Simulation summary

r2SCAN+rVV10 gives N substituting for P in a sheet of CrPO5 (1 in 4) a total spin magnetic moment of the cell of 4 μ_B and a largest local spin magnetic moment μ_spin of 0.865 μ_B.
PBEsol predicts that Mn substituting for Nb in Ba2LaNbO6 in C2/m (1 in 4) has a total spin magnetic moment of the cell of 2 μ_B and a largest local spin magnetic moment μ_spin of 1.815 μ_B.
PBEsol predicts that a Nb atom occupying a Mo lattice site (NbMo) (site 2 of 2) in Y3MoO6 in R-3 (1 in 4) has a total spin magnetic moment of the cell of 11 μ_B and a largest local spin magnetic moment μ_spin of 1.858 μ_B.
PBEsol predicts that Si substituting for B in a sheet of BSe (1 in 32) has a total spin magnetic moment of the cell of 1 μ_B and a largest local spin magnetic moment μ_spin of 0.043 μ_B.
rMS-RPBEl predicts that neutral interstitial Ba (Ba_{i}) in BaFeO6I in P312 (27-atom cell) (remark: not the ground state) has a total spin magnetic moment of the cell of 13 μ_B and a largest local spin magnetic moment μ_spin of 3.949 μ_B.
PBEsol gives a Ge atom occupying a P lattice site (GeP) in ferric orthophosphate (FePO4) in C2 (1 in 4) (remark: doubtful) a total spin magnetic moment of the cell of 0.113 μ_B and a largest local spin magnetic moment μ_spin of 3.633 μ_B.
PBEsol gives a neutral vacancy on the Rb sublattice (VRb) (site 2 of 3) in Rb3KCu2P2 in Pm (32-atom cell) (remark: doubtful) a total spin magnetic moment of the cell of 0.227 μ_B and a largest local spin magnetic moment μ_spin of 0.027 μ_B.
PBEsol predicts that a neutral Al-on-Sb antisite (site 1 of 2) in Al2PSb in R3m (72-atom cell) (remark: doubtful) has a total spin magnetic moment of the cell of 0.500 μ_B and a largest local spin magnetic moment μ_spin of 0.066 μ_B.
HSE06 gives a Fe atom occupying a Co lattice site (FeCo) in C15 TiCo2 in Fd-3m (1 in 16) (remark: doubtful) a total spin magnetic moment of the cell of 16.03 μ_B.
SOGGA gives a neutral vacancy on the Ba sublattice (VBa) (site 2 of 2) in Ba6PtS5 in C2/m (36-atom cell) a total spin magnetic moment of the cell of 1.999 μ_B and a largest local spin magnetic moment μ_spin of 0.395 μ_B.
WC predicts that Ag substituting for Zn in ZnO in F-43m (1 in 16) has a total spin magnetic moment of the cell of 0.993 μ_B and a largest local spin magnetic moment μ_spin of 0.248 μ_B.
HSE12s predicts that neutral antisite Co on the Cu sublattice (CoCu) in CoCuO3 in R-3 (40-atom cell) has a total spin magnetic moment of the cell of 14 μ_B and a largest local spin magnetic moment μ_spin of 1.152 μ_B.
PBEsol gives Hf substituting for Y in Y3In3ZrTe8 in R-3m (1 in 6) (remark: doubtful) a total spin magnetic moment of the cell of 0.110 μ_B and a largest local spin magnetic moment μ_spin of 0.044 μ_B.
r2SCAN gives a neutral vacancy on the Ni sublattice (v_{Ni}) in Na2NiVF7 in Imma (44-atom cell) (remark: not the ground state) a total spin magnetic moment of the cell of 12 μ_B and a largest local spin magnetic moment μ_spin of 1.750 μ_B.
r2SCAN+D4 predicts that a neutral Ga-on-As antisite (site 4 of 4) in GaAl6P3As4 in Imm2 (28-atom cell) (remark: doubtful: the moment doesn't fit the electron count, so bands are partly filled on this k-mesh) has a total spin magnetic moment of the cell of 1 μ_B and a largest local spin magnetic moment μ_spin of 0.190 μ_B.
OFR2 gives a Mn atom occupying a Fe lattice site (MnFe) in SrRuFeO6 in P312 (1 in 6) (remark: doubtful: the moment doesn't fit the electron count, so bands are partly filled on this k-mesh) a total spin magnetic moment of the cell of 26.15 μ_B and a largest local spin magnetic moment μ_spin of 2.556 μ_B.
r2SCAN+D3(BJ) gives a S atom occupying an I lattice site (S_{I}) (next to 3 Mg) in Mg2VI6 in P-1 (1 in 24) a total spin magnetic moment of the cell of 11 μ_B and a largest local spin magnetic moment μ_spin of 2.676 μ_B.
PBEsol gives caesium tetraiodoferrate(III) (CsFeI4) in P1 a total spin magnetic moment of the cell of 20 μ_B and a largest local spin magnetic moment μ_spin of 3.548 μ_B.
BEEF-vdW predicts that a neutral Pt vacancy (site 2 of 5) in VCoPt14 in P4/mmm (32-atom cell) (remark: doubtful) has a total spin magnetic moment of the cell of 8.188 μ_B.
PBEsol predicts that a Na atom occupying a Si lattice site (NaSi) in orthorhombic beryllium silicon nitride (1 in 8) has a total spin magnetic moment of the cell of 3 μ_B and a largest local spin magnetic moment μ_spin of 0.438 μ_B.
r2SCAN predicts that a Sc atom occupying a Ni lattice site (ScNi) in L12 PtNi3 in Pm-3m (1 in 24) (remark: doubtful) has a total spin magnetic moment of the cell of 20.51 μ_B.
TASK predicts that a Pb atom occupying a Sr lattice site (PbSr) in BaSrMnO4 in I4mm (1 in 4) has a total spin magnetic moment of the cell of 0.000 μ_B and a largest local spin magnetic moment μ_spin of 3.045 μ_B.
r2SCAN predicts that neutral interstitial O (O_{i}) in BaOsTeO6 in P312 (27-atom cell) has a total spin magnetic moment of the cell of 2 μ_B and a largest local spin magnetic moment μ_spin of 0.574 μ_B.
r2SCAN gives neutral interstitial Y (Y_{i}) in Mg3Y2Si3N8 in Pm (32-atom cell) a total spin magnetic moment of the cell of 1 μ_B and a largest local spin magnetic moment μ_spin of 0.096 μ_B.